crystal; system; theory; remark; initial-state Ga 1s core-level shift (CLS) from the mean Ga binding energy in the defect-free film [eV]; initial-state gallium 1s core-electron binding energy minus that of the same atom without the defect [eV]
amorphous In-Ga-Zn oxide (In:Ga:Zn = 1:4:1); "Ga atom (bonded to 4 O; 3.32 Å from the defect) at interstitial H (charge -1; as a hydroxyl; nearest metals Zn at 2.7 Å, In at 2.7 Å, In at 3.1 Å, Zn at 3.2 Å and Ga at 3.3 Å)"; r2SCAN; "not checked against measurements; a learned potential made the glass; metals trap two of the electrons, and in HSE06 such forms are almost never as stable as charge +1; without the cell's charged background, about 0.2 eV higher per unit of positive charge; with the core hole its sign may differ"; -0.10; 0.10
amorphous In-Ga-O with In:Ga = 1:5; "Ga atom (bonded to 5 O; to 4 O without the defect; 3.31 Å from the defect) at interstitial H (charge -1; as H on metal; nearest metals Ga at 1.5 Å, Ga at 2.2 Å, Ga at 2.6 Å, Ga at 3.2 Å and Ga at 3.3 Å)"; r2SCAN; "not checked against measurements; a learned potential made the glass; usually not the lowest form at this charge; without the cell's charged background, about 0.2 eV higher per unit of positive charge; with the core hole its sign may differ"; -0.24; 0.01
amorphous Ga₂O₃; "Ga atom (bonded to 4 O; 3.20 Å from the defect) at an O vacancy holding one H (charge -1; as H on metal; the missing O was bonded to 3 Ga; nearest metals Ga at 1.6 Å, Ga at 1.9 Å, Ga at 2.1 Å, Ga at 3.2 Å and Ga at 3.4 Å)"; r2SCAN; "not checked against measurements; a learned potential made the glass; metals trap two of the electrons; without the cell's charged background, about 0.2 eV higher per unit of positive charge; with the core hole its sign may differ"; 0.26; 0.13
amorphous InGaZnO_x (In/Ga/Zn molar ratio 2/3/1); "Ga atom (bonded to 4 O; to 5 O without the defect; 2.30 Å from the defect) at an O vacancy holding two H (charge +2; as one H on metal and a hydroxyl; the missing O was bonded to 1 In, 2 Ga and 1 Zn; nearest metals Ga at 1.8 Å, Ga at 2.3 Å, In at 2.4 Å, Zn at 2.8 Å and Ga at 3.4 Å)"; r2SCAN; "not checked against measurements; a learned potential made the glass; without the cell's charged background, about 0.2 eV higher per unit of positive charge; with the core hole its sign may differ"; 0.62; 0.38